Computed values

With MACE-MPA-0 (machine-learned potential), we obtain for the (10-10) 2H-Si0.5Ge0.5 surface (16.9 Å slab, dangling bonds saturated with H) a surface formation energy with respect to the bulk and H2 molecules of 0.143 J m⁻².

With PBEsol, we obtain for the (0001) 4H-Ge surface (6.6 Å slab, dangling bonds saturated with H) a surface formation energy with respect to the bulk and H2 molecules of 0.258 J m⁻².

Calculations on the (110) 3C-SiC surface (F-43m) (6.2 Å slab, dangling bonds saturated with H) with PET-OMat-S+D3(BJ) (machine-learned potential) yield a surface formation energy with respect to the bulk and H2 molecules of 0.099 J m⁻².

Calculations on the (001) Si-I surface (16.3 Å slab, dangling bonds saturated with H) with LDA (remark: doubtful: it includes the strain energy of another functional's geometry) yield a surface formation energy with respect to the bulk and H2 molecules of 0.337 J m⁻².